{"compound": "TiN(111), with a full layer of O in the places of the next N, and H on one O in three, carrying the product of O-H* + Ru(tmm)(CO)3 → O-Ru(CO)3(tmm·H)*", "system": "reaction Ru(CO)3(tmm·H)* + H2 → RuH(CO)3* + tmm·H2, 0.93 nm² cell", "method": "r²SCAN+rVV10", "remark": "the precursor's own reaction is doubtful; the reference surface relaxed to a lower form", "d_TS(H–C) of the bond formed in the reaction [Å]": 1.56, "d_TS(Ru–H) of the bond formed in the reaction [Å]": 1.62, "H-H separation in the transition state, bond broken in the reaction [Å]": 2.41, "Ru–C separation at the saddle point for the bond that breaks [Å]": 2.32, "lower bound on the saddle-point imaginary frequency [1/cm]": 786, "ZPE contribution to the energy of the transition state measured from the separated reactants [eV]": 0.04}
{"compound": "bare W(110)", "system": "reaction C9H13O3Si* + H2 → SiPh(OMe)3 + H* at a full inhibitor layer of trimethoxy(phenyl)silane (bound by SiPh(OMe)3 → SiC9H13O3* + ½ H2; 1.3 per nm²), 1.48 nm² cell", "method": "r²SCAN+rVV10", "remark": "some of the layer's molecules broke further as it was packed", "d_TS(H–C) of the bond formed in the reaction [Å]": 2.25, "H-H separation in the transition state, bond broken in the reaction [Å]": 0.77, "C-W interatomic distance at the TS geometry (min. of 10 bonds broken in the reaction) [Å]": 2.13, "longest of the 10 scissile C–W bond lengths in the TS geometry [Å]": 2.62, "shorter of the two scissile oxygen–tungsten bond distances at the transition state [Å]": 2.28, "oxygen–tungsten distance in the transition state for the longer of the two such bonds broken in the reaction [Å]": 2.86}